Simulation summary

When Ge1 Ti3 (No. 223) is calculated with DFT (r2SCAN), the a-axis lattice constant is 5.032 Å.

When a neutral vacancy on the iridium sublattice (next to 8 Al and 2 Cu) in Al8 Cu1 Ir2 Pt1 (No. 89) (supercell of 24 atoms) is calculated with DFT (r2SCAN), the average displacement of first-nearest-neighbor atoms away from the defect site is -0.036 Å and the largest host-atom relaxation distance is 0.072 Å.

We ran DFT (r2SCAN) on a (10-10) slab of Bi1 Na3 Sb2 Sr3 (thickness: approx. 14 Å, indexing: ordered cell) and found that its E_vac − E_CBM is 2.10 eV.

When Cr1 Pd6 Ru2 (No. 71) is calculated with MACE-MPA-0 (machine-learned potential), the V/N is 14.9 Å3/atom.

When La3 Sb4 Y1 (No. 65) is calculated with hybrid DFT (HSE06), the density of states within about 0.4 eV of the Fermi energy is 0.089 states/eV per atom.

When Co5 Nb4 Ni3 (No. 6) is calculated with DFT (PBEsol), the formation energy from the elements is -0.20 eV atom⁻¹.

When As1 O6 P1 Sc2 (No. 160) is calculated with DD-r2SCANH, the calculated bandgap energy is 6.03 eV.

We ran DFT (r2SCAN) on a neutral Cl interstitial in Cs2RhF4Cl2 (I4/mmm) (36-atom cell) and found that its largest host-atom relaxation distance is 1.702 Å.

When the (1 0 0) Cl6 Hg1 Mn1 Rb2 surface (No. 225) (7.2 Å thick) is calculated with r2SCAN+rVV10 (remark: not the ground state; doubtful: the run may have ended in a false, metastable or unconverged electronic or spin state), the E_vac − E_CBM is 5.47 eV.

We ran hybrid DFT (HSE06) on BiTeS (C2/m) (remark: doubtful: the k-mesh, or the interpolation on it, may be too coarse) and found that its calculated bandgap energy is 0.00 eV.

We ran TASK on the (110) surface of LiAlTe2 (I-42d) (15.7 Å film) and found that its VBM depth below vacuum is 6.05 eV.

We ran DFT (PBEsol) on Cd substituting for Zr in ZrO2 (Pca21) (25% Cd) and found that its calculated largest energy gap near the Fermi level is 3.589 eV and its calculated occupied-unoccupied gap is 0.000 eV. In experiments on ZrO2 (phase not stated), the band gap is 5.8 eV (gate oxide).